DFT results

* ordered In0.25Ga0.75Sb(1 1 0) surface [#215]: r2SCAN+rVV10 surface energy 0.63 J m⁻²
* KPo4Te3 [#221]: r2SCAN, from the optical spectrum Drude plasma frequency 8.75 eV
* LiCuO2 [P21/c]: r2SCAN+U bulk elastic modulus 98 GPa
* Ti3N5 [P4/mmm]: DFT (PBEsol) frequency of the lowest-lying optic mode at the zone centre 155 cm-1, highest Γ-point phonon frequency without LO–TO splitting 2064 cm-1, RMS phonon frequency 564 cm-1
* MgIr3O8 [#65], spin-orbit: if heavy: Eliashberg theory (on r2SCAN's linear response, with PBEsol's spin-orbit correction) r2SCAN-based isotropic Migdal–Eliashberg critical temperature corrected for spin-orbit interaction where applicable 0.0 K, anisotropic Eliashberg Tc with the r2SCAN functional (incl. SOC correction, if any) 0.0 K, electron-phonon coupling constant λ 0.25, logarithmic average phonon frequency ω_log 46.0 meV, linear specific heat coefficient γ_el (r2SCAN, incl. any SOC correction) 16.44 mJ/(mol K²), λ_ep⟨(ħω)²⟩ in r²SCAN, including any correction for spin–orbit coupling 832 meV²
* HfNb2C3 [#129]: DFT (r2SCAN) cell volume per atom 11.6 Å³/atom
* HfIr3H [#221]: SCAN cell volume per atom 12.4 Å³/atom
* HgWAsPSe2 [#156]: r2SCAN+rVV10 (remark: with spin-orbit coupling) ΔE vs. competing phases 87 meV/atom
* Mo2AsTe4 [P-3m1], temperature: 300: Boltzmann equation in the hybrid HSE06+D3 (remark: relaxed again to a volume 11% smaller than its try's) phonon ⟨Γ/ω⟩ at 300 K (HSE06, BTE) 0.34 %, proportion of lattice thermal conductivity due to interband phonon tunnelling at 300 K (Boltzmann transport, HSE06) 0.46 %
* Li4In7AlGe4Sb4 [#160]: Meep, on r2SCAN+rVV10 with the gap of HSE06 polarization extinction ratio (PER) of the wire grid at 365 nm 55.5 dB, wire-grid polarizer transmittance at 365 nm 58 %
* CsErO2 [#122]: PBE0 optical dielectric constant 2.95, frequency of the lowest-lying optic mode at the zone centre 48 cm-1, highest Γ-point phonon frequency including LO–TO splitting 708 cm-1
* ReGa2Ge [#136]: DFT (r2SCAN) magnetic moment 0.00 μB/atom
* PtTi3O8 [P-421m], temperature: 300: Boltzmann equation in r2SCAN+U r2SCAN+U BTE lattice thermal conductivity κ_lat at 300 K, averaged over x, y and z 6.92 W/m·K, lattice thermal conductivity along the least conductive direction at 300 K (r2SCAN+U) 3.60 W/m·K, ratio of the largest to the smallest principal lattice thermal conductivity at 300 K in r2SCAN with a Hubbard U correction 2.4, mean relative phonon linewidth at 300 K (r2SCAN+U) 3.2 %, wave-like tunneling fraction of the lattice thermal conductivity at 300 K from the Boltzmann transport equation with r2SCAN+U 12.74 %
* YSnI [P4/nmm]: DFT (r2SCAN) spectral width of the hyperbolic region 0.80 eV, C*_ab 7, CIE 1976 lightness (L*) 66, colour coordinate a* -5, yellowness (b*) -5, minimum plasma frequency over polarization directions 0.59 eV
* CoRu3 [#187]: DFT (r2SCAN) ΔH_f 0.11 eV per atom
* LiNi3O4 [Pm-3m]: r2SCAN+U (remark: the magnetic order is undecided) magnetic moment 0.21 μB/atom
* ordered KTe0.5Se0.5 [#157]: r2SCAN with independent particles and HSE06's gap, where absorption reaches 1 per μm (remark: by direct transitions alone, 2.25 eV above the indirect gap) E(α = 1 μm⁻¹) 3.38 eV
* BeB7As7Te [#25]: hybrid DFT (HSE06) cell volume per atom 14.5 Å³/atom
* Ge2AsSe [#166]: DFT (r2SCAN) root-mean-square band velocity at E_F 8.76 10⁵ m/s, unscreened plasma frequency along a 7.56 eV, intraband plasma frequency for b-axis polarisation 7.56 eV, c-axis plasma energy ħω_p 6.89 eV
* Zn2Ge5N8 [#111]: DFT (r2SCAN) magnetic moment 0.00 μB/atom
* Hf27N26 [#225]: DFT (r2SCAN) mean imaginary relative permittivity ε″ due to interband transitions in the 800–2500 nm range 58.2, average C_abs/V of a small sphere in water (λ = 700–1350 nm) 2.2 μm² per μm³, average C_abs/V of a small sphere in water (λ = 400–700 nm) 43.8 μm² per μm³
* wurtzite BAs(10-10) surface [#186]: DFT (r2SCAN) VBM depth below vacuum 4.82 eV
* skutterudite LaRu4P12: DFT (r2SCAN) root-mean-square band velocity at E_F 2.12 10⁵ m/s
* HfCl2 [#194]: r2SCAN+D4 shear modulus 24 GPa, Young's modulus E 59 GPa